DFT results

When gaseous GaF (name: gallium monofluoride) is calculated with binary-encounter-Bethe (BEB) theory on Hartree-Fock orbitals with an ωB97M-V threshold (remark: not checked against measurements), the electron-impact total ionization cross section (TICS) at 100 eV is 3.87 Å², the electron-impact total ionization cross section (TICS) at 200 eV is 3.44 Å², the electron-impact total ionization cross section (TICS) at 500 eV is 2.33 Å² and the electron-impact total ionization cross section (TICS) at 1000 eV is 1.53 Å².
When trimethylindium adsorbed on TiN(100) (clean surface) (1.16 nm² cell) is calculated with r²SCAN+rVV10, the d(In_ads–N_surf), shortest is 2.33 Å and the net Bader charge on the adsorbed molecule is -0.14 e.
We ran HSE06 + Boltzmann transport with a constant mean free path on Lu₅Ir₂ (C2/c) (r2SCAN structure, axes b < c < a) (remark: the same calculation in r2SCAN missed its lab check) and found that its 1/(e·abs(mean RH)) at 295 K is 0.897 ×10²² cm⁻³ and its Hall mobility per nm of mean free path at 295 K is 2.03 cm² V⁻¹ s⁻¹.
When SiMeCl3 adsorbed on fluorinated α-Al2O3(0001), with 15.3 bridging F per nm² (coverage 0.73 per nm², intact) is calculated with r²SCAN+rVV10, the minimum non-bonding separation of adsorbate Cl from surface Al is 3.80 Å, the largest change in Si–Cl bond distance upon adsorption is 0.004 Å, the largest change in Si–C bond distance upon adsorption is -0.002 Å and the largest change in C–H bond distance upon adsorption is -0.001 Å.
We ran r²SCAN+rVV10 on Cu_3 cluster on Si(111):H with each top-layer Si atom bonded to one H (lowest flat-lying form) and found that its shortest Cu-Cu bond length in the cluster is 2.27 Å, its distance to the nearest surface H atom is 1.57 Å, its qB(cluster) is 0.09 e, its cluster-projected net spin moment, Hirshfeld scheme is 0.4 Bohr magnetons and its E_adh, frozen free-cluster reference (positive = bound) is 2.94 eV.
We ran DFT (PBEsol) on HfO₂:Zr in the polar orthorhombic phase at 50% cation substitution, the dopants filling adjacent (010) cation planes in turn (stress-free, Hf16Zr16O64 cell, uniform polarization reversal with the polar and spacer layers swapping roles) (remark: not checked against measurements) and found that its energy of the switched state relative to the initial state, with the dopant sites unchanged is 0.6 meV per formula unit and its ½ΔP on switching, c-axis component is 54.5 μC/cm².
We ran DFT (r2SCAN) on an In atom (bonded to 5 O; 3.09 Å from the defect) at interstitial H (charge -1; as H on metal; nearest metals Zn at 1.6 Å, Zn at 2.6 Å, Ga at 2.7 Å, Zn at 3.1 Å and In at 3.1 Å) in InGaZnO₄ (amorphous, low density, 5.24 g/cm³) (remark: not checked against measurements; a learned potential made the glass; usually not the lowest form at this charge; without the cell's charged background, about 0.2 eV higher per unit of positive charge; with the core hole its sign may differ) and found that its initial-state ΔBE(In 1s) vs. the In mean in the defect-free film is -0.28 eV and its initial-state chemical shift of the In 1s XPS binding energy from the same atom's defect-free value is -0.05 eV.
When the Na–Fe pair (neutral atoms, isolated) (lowest electronic state found, spin-unrestricted) is calculated with scalar-relativistic Hartree-Fock (remark: unlike r2SCAN's), the number of spin-up minus spin-down electrons with the atoms 2.2 Å apart is 5 and the number of spin-up minus spin-down electrons with the atoms 2.4 Å apart is 5.
We ran hybrid DFT (HSE06) on the (Oᵢ + Oᵢ) complex in monoclinic ZrO₂ (charge +1, spin 1/2, about C1 symmetry) and found that its integrated spin density summed over all O sites is 1.03 electrons and its integrated spin density summed over all Zr sites is -0.03 electrons.
When S adsorbed on Co/Si-terminated CoSi(100) (1.3 S atoms/nm², most stable site) is calculated with RPBE on rescaled rev-vdW-DF2 geometries (remark: the same calculation in rev-vdW-DF2 missed its lab check on pure metals; the clean slab may be magnetic), the formation energy of adsorbed S from H₂S(g) with H₂(g) as by-product (negative means exothermic) is -0.97 eV.
We ran optB88-vdW//r²SCAN+rVV10 on tricarbonyl(cycloheptatriene)molybdenum adsorbed on a full inhibitor layer of trimethoxy(propyl)silane (bound by Si(nPr)(OMe)3 → SiC5H13O2* + CH2O* + ½ H2; 2.0 per nm²) on bare Mo(110) surface (1.54 nm² cell) (remark: not checked against measurements; it binds more strongly between the inhibitors) and found that its E_ads of the molecule (negative = bound) is -0.94 eV.
When the (Sn_Si + Fᵢ) complex in alpha-quartz SiO₂ (P3₂21) (charge 0, spin 1/2, about C1 symmetry, nucleus: F with 1 Sn at 2.02 Å and 1 O at 2.06 Å, part of the defect, 2.06 Å from the atom with the most spin) is calculated with hybrid DFT (HSE06) (remark: HSE06, which gave the structure, may spread the hole too far), the Voronoi spin population of the atom is 0.262 electrons, the s contribution to the site's PAW-sphere spin magnetisation is 0.004 electrons and the integrated p spin density inside the atomic PAW sphere is 0.253 electrons.
When the gas-phase reaction cyclo[C(CCH)CHCHCHCHCH] → cyclo[C(CCH)CHCHCCHCH] + H is calculated with PBE0-D3(BJ) (remark: not checked against measurements), the reaction enthalpy ΔrH at T = 298 K is 458.8 kJ mol⁻¹ and the ΔS_reaction (T = 298 K, P = 1 bar) is 120 J/(mol K).
We ran PBE0-D3(BJ)//ωB97X-D3(BJ) on dissociative electron ionisation of an isolated W(CO)₄(NH₃) molecule into W(CO)₄⁺, neutral NH₃ and 2 outgoing electrons (remark: not checked against measurements) and found that its thermochemical onset at 0 K is 9.77 eV.
We ran RPBE//r²SCAN+rVV10 on the reaction H(surface) + 1/2 F2(g) → F(surface) + 1/2 H2(g) on Si0.5Ge0.5(100)-(2×1), with one H on each dimer atom, after replacing 0.8 H per nm² by F (1.23 nm² cell) (remark: r2SCAN+rVV10 missed its lab check on metals; one random arrangement of the alloy) and found that its average reaction energy from zero to this coverage is -3.55 eV.
When a C atom (bonded to 2 O and C, and to Si of the surface) of intact adsorbed CF3COOH on pristine C54 TiSi₂(001) (coverage 0.64 per nm²) is calculated with r²SCAN ΔSCF on r²SCAN+rVV10 geometries (remark: not checked against measurements; the thin slab distorts; the surface is metastable, as it has a lower form), the work-function-corrected C 1s BE shift (adsorbate-free surface Φ added) relative to C bonded to 2 O and C in gas-phase CF₃COOH is -4.92 eV, the initial-state contribution to the C 1s core-level shift relative to C bonded to 2 O and C in gas-phase CF₃COOH (work function of the adsorbate-free surface added) is -1.24 eV and the final-state term of the C 1s CLS (ref. C bound to 2 O and C in CF₃COOH gas, adsorbate-free surface WF added) is -3.68 eV.